At the revM06 level, Co substituting for Nb in KNbO3 (space group P4mm) (16.7% Co) (remark: doubtful) shows a calculated max. energy gap near E_F of 3.067 eV and a calculated gap between the highest occupied and lowest unoccupied levels of 3.067 eV.
According to r²SCAN+SOC, Zr2Pt3Si4(110) (space group Cmce, no. 64) (5.1 Å thick film) has an electronic DOS in a window of about ±0.2 eV centered on the Fermi energy of 0.384 states/eV per atom.
According to DFT (PBEsol), Cs2PdHgCl6(100) (space group I4/mmm, no. 139) (7.4 Å thick film) has a surface energy per unit area of 0.16 J/m2.
At the DFT (PBEsol) level, the (001) facet of Rb (rubidium) (space group I4/mmm, no. 139) (21.3 Å thick film) shows an electronic DOS in a window of about ±0.2 eV centered on the Fermi energy of 0.972 states/eV per atom.
At the r²SCAN+D3(BJ)-ATM level, VW(100) (space group Cmmm, no. 65) (4.6 Å thick film) shows an electron work function of 3.82 eV.
At the DFT-LDA level, TiS2 (titanium disulfide) (space group P-3m1, no. 164) shows an electronic DOS in a window of about ±0.4 eV centered on the Fermi energy of 0.288 states/eV per atom.
According to TM, FeCoNi3 (space group I4mm) has a total magnetic moment per atom of 1.26 μB per atom.
According to SOGGA11, P substituting for S (site 4 of 8) in Ta2WSnS8 (space group P1) (1 in 16) has an electronic DOS in a window of about ±0.4 eV centered on the Fermi energy of 0.311 states/eV per atom.
According to r²SCAN+rVV10, Mg5Ni(110) (space group P4/mmm, no. 123) (8.8 Å thick film) has an electron work function of 3.82 eV.
At the N12 level, the V_Al^{×} defect (next to 6 Al, 6 Cu and 2 Ni) in NiCu5Al6 (space group Cmmm, no. 65) (periodic cell with 36 atoms) shows an electronic DOS in a window of about ±0.4 eV centered on the Fermi energy of 0.211 states/eV per atom.
At the r2SCAN meta-GGA level, RbAu2AsS4 (space group I222, no. 23) shows an average volume per atom of 27.6 Å3/atom.
According to DFT (PBEsol), Nb2WSi3Ge3 (space group C2, no. 5) has a heat of formation of -0.41 eV/atom.